DFT results

We ran r2SCAN on Mg4Zn4S5Se3 (R3m) and found that its volume is 22.3 A^3/atom.
When Ba2Cu2Cd2S5 (C2/m) is calculated with HISS, the volume is 23.2 A^3/atom.
We ran PBEsol on MgIn2P2 (P63/mmc) and found that its volume is 22.4 A^3/atom.
We ran PBEsol on VMnGa (I4mm) (+1.5% uniaxial deformation along [001]) and found that its volume is 12.4 A^3/atom.
We ran r²SCAN+SOC on VPtAl (F-43m) and found that its volume is 16.7 A^3/atom.
When Hg3Al3Sb3SO2 (Cm) is calculated with r²SCAN+D3(BJ), the volume is 26.4 A^3/atom.
When V2In (I4/mmm) (biaxially strained by -2% in the (001) plane) is calculated with HSE06, the volume is 15.4 A^3/atom.
When GeSi5C5Sn (P3m1) (at 20 GPa) is calculated with rMS-RPBEl, the volume is 11.5 A^3/atom.
When CsLi2Cl2I (P2_1/m) is calculated with PBEsol, the volume is 30.6 A^3/atom.
When Ga2AlP2As (P3m1) (biaxially strained by +3.6% in the (0001) plane) is calculated with PET-MAD-S 1.6 (machine-learned potential), the volume is 22.3 A^3/atom.
We ran rigid-ion Morse (force field) on SnGeO4 (Pmmm) (+4.5% uniaxial strain along [100]) and found that its volume is 10.9 A^3/atom.
We ran PET-OMat-S (machine-learned potential) on MgCr2O5 (Cmcm) (remark: doubtful: it relaxed to a cell whose proportions differ from the given one's by over 8%) and found that its volume is 13.1 A^3/atom.